Calculated properties

Calculations on an As dopant on a Hf site in monoclinic hafnia (P21/c, #14) (in its lowest form at each charge) with r²SCAN (remark: not checked against measurements) yield a trace of the relaxation volume tensor for q = -1, EF at the VBM of 7.5 Å^3, a ΔV_rel (q = -1, EF = EC) of 6.7 Å^3, a dE_f/dε_∥ ((001) biaxial strain, tension positive, charge state -1, EF = E_VBM) of -84 meV/% and a first derivative of the defect formation energy with respect to tensile strain, [100] uniaxial stress, q = -1, Fermi level pinned at the top of the valence band of -96 meV/%.